crystal; symmetry; functional; remark; result
Li2AgCaF8; C2/m; DFT-HSE06; -; theoretical minimum direct band gap 2.19 eV
SrCuGaAl; R3m; DFT-r2SCAN; -; "CIE L* 72; CIELAB red-green coordinate a* 2; b* coordinate in CIELAB colour space -4; CIELAB chroma C* 5"
C13H14ClN5; P-1; r2SCAN+rVV10; -; "distance to the convex hull 270 meV/atom; atomization energy per atom 4.80 eV atom⁻¹; D_calc 1.55 g/cm^3"
Cs2S2 (dicesium disulfide); P4_12_12; r2SCAN+rVV10; -; "principal EFG component Vzz at the Cs site -5.90 ×10²¹ V/m²; EFG asymmetry parameter η at the Cs site 0.94; Cs quadrupolar coupling constant CQ (absolute value) 0.489 MHz; highest pure quadrupole resonance frequency of cesium 0.095 MHz; principal EFG component Vzz at the S site 27.3 ×10²¹ V/m²; EFG asymmetry parameter η at the S site 0.05"
K3Ca2IrO6; C2/m; DFT-r2SCAN; -; E_f -1.98 eV atom⁻¹
Ni3IrB2; C2/m; DFT-r2SCAN; -; "11 component of the elastic stiffness tensor in Voigt notation 369 GPa; 12 component of the elastic stiffness tensor in Voigt notation 230 GPa; 13 component of the elastic stiffness tensor in Voigt notation 153 GPa; 22 component of the elastic stiffness tensor in Voigt notation 241 GPa; 23 component of the elastic stiffness tensor in Voigt notation 204 GPa; 33 component of the elastic stiffness tensor in Voigt notation 422 GPa"
Mg2Rh9Zn; P4/mmm; DFT-r2SCAN; -; "reflectance (λ = 450 nm) 72 %; reflectance (λ = 550 nm) 73 %; reflectance (λ = 633 nm) 79 %; reflectance (λ = 650 nm) 79 %"
SmRu2CP; Cmcm; DFT-r2SCAN; -; "plasma energy 3.06 eV; √⟨v_F²⟩ 4.24 ×10⁵ m/s; ρλ 23.7 ×10⁻¹⁶ Ω m²; minimum plasma frequency 2.24 eV; largest intraband plasma frequency 3.86 eV; ρλ product along the best axis 15.5 ×10⁻¹⁶ Ω m²"
Zr4NiGa3; Pmm2; DFT-r2SCAN; -; "imaginary part of the interband dielectric function at 3 eV 11; imaginary part of the interband dielectric function at 5 eV 8.0"
Cs2Rb3KBr6; C2/m; r2SCAN+rVV10; -; "number of 5p electrons per cesium atom in filled states 6.0; occupied Cs 5p band centre relative to the VBM -6.22 eV; number of 4p electrons per rubidium atom in filled states 6.0; occupied Rb 4p band centre relative to the VBM -8.73 eV; number of 3p electrons per potassium atom in filled states 6.0; occupied K 3p band centre relative to the VBM -11.63 eV"
Sr2Ca5Sn3N2; Cmmm; DFT-HSE06; -; theoretical Eg 0.00 eV
Y3Ir2AuIn3; P-62m; DFT-r2SCAN; -; E_f -0.81 eV atom⁻¹
TmZn; Pm-3m; DFT-r2SCAN; -; "number of 5d electrons per thulium atom in filled states 2.6; occupied Tm 5d band centre relative to EF -1.96 eV; number of 3d electrons per zinc atom in filled states 9.9; occupied Zn 3d band centre relative to EF -7.29 eV"
C14H12CdN8S2; P-1; r2SCAN+rVV10 shifted to the HSE06 gap; -; "n(0) 1.87; ε∞ 3.48; refractive index at 589 nm 1.95; Δn (long-wavelength limit) 0.478; birefringence (λ = 589 nm) 0.601; Abbe value 12"
Na2MnGeF6; R3; DFT-HSE06; -; maximum absolute local magnetic moment on Mn (atomic-sphere integration) 4.27 μ_B
CsClF2; Pnnm; DFT-HSE06; -; theoretical Eg 5.74 eV
CrPtZn2; Fm-3m; DFT-r2SCAN; -; "imaginary part of the interband dielectric function at 0.5 eV 28; imaginary part of the interband dielectric function at 0.75 eV 25; imaginary part of the interband dielectric function at 1 eV 22; imaginary part of the interband dielectric function at 1.25 eV 21; imaginary part of the interband dielectric function at 1.5 eV 23; imaginary part of the interband dielectric function at 2 eV 18"
LaNiAg; Cmcm; DFT-r2SCAN; -; "plasma energy 3.89 eV; √⟨v_F²⟩ 4.08 ×10⁵ m/s; ρλ 14.5 ×10⁻¹⁶ Ω m²; minimum plasma frequency 3.47 eV; largest intraband plasma frequency 4.21 eV; ρλ product along the best axis 13.4 ×10⁻¹⁶ Ω m²"
Sc20O19; I4/m; DFT-r2SCAN; -; average volume per atom 11.3 Å3/atom
Sr2Au6InGa; C2/m; DFT-r2SCAN; -; mean imaginary dielectric constant ε₂ due to interband transitions at wavelengths of 800 to 2500 nm 39
Na4DySc3Te8; R-3m; r2SCAN+rVV10; 4f levels left out; theoretical SOC-corrected band gap 0.74 eV
S5I2O18; C2/c; r2SCAN+rVV10; -; "number of 3p electrons per sulfur atom in filled states 1.3; occupied S 3p band centre relative to the VBM -6.29 eV; number of 5p electrons per iodine atom in filled states 3.3; occupied I 5p band centre relative to the VBM -2.86 eV; number of 2p electrons per oxygen atom in filled states 4.7; occupied O 2p band centre relative to the VBM -3.10 eV"
BaAgAu2Ga2; P-3m1; DFT-r2SCAN; -; (ρλ)_max (worst transport axis) 191 ×10⁻¹⁶ Ω m²
V3MnRu4; R-3m; DFT-r2SCAN; -; "V 3d contribution to N(EF) in states per eV per V atom 0.97; Mn 3d contribution to N(EF) in states per eV per Mn atom 0.18; Ru 4d contribution to N(EF) in states per eV per Ru atom 0.29"
Ir2Se2BrCl; Pmm2; r2SCAN+rVV10; -; "closest Ir–Se contact distance 2.43 Å; closest Ir–Cl contact distance 2.44 Å; closest Ir–Br contact distance 2.54 Å"
Cs2AgCrS4; Fddd; r2SCAN+rVV10; -; "number of 3p electrons per sulfur atom in filled states 4.7; occupied S 3p band centre relative to EF -2.74 eV"
Sn6As2Te3Se; C2/m; r2SCAN+rVV10; -; (ρλ)_max (worst transport axis) 23.0 ×10⁻¹⁶ Ω m²
Ba3B2N4 (barium nitridoborate); P2_12_12_1; r2SCAN shifted to the HSE06 gap; -; "n (E ∥ a, λ = 589 nm) 2.07; refractive index along the b axis at 589 nm 2.24; refractive index for 589 nm light polarised parallel to the c-axis 2.03"
LaTiTa3O11; C2; DFT-r2SCAN; -; "theoretical hydrostatic deformation potential of the lowest direct gap (dE/d ln V) -2.41 eV; inverse volume compressibility 181 GPa"
Pd3Ag2; R-3m; DFT-r2SCAN; -; theoretical Eg 0.00 eV
Ca2InBi6; C2/m; r2SCAN+rVV10; -; theoretical SOC-corrected band gap 0.00 eV
Pd4GaSn2; P1; DFT-r2SCAN; -; "number of 5s electrons per tin atom in filled states 1.4; occupied Sn 5s band centre relative to EF -7.86 eV; number of 5p electrons per tin atom in filled states 2.5; occupied Sn 5p band centre relative to EF -3.85 eV"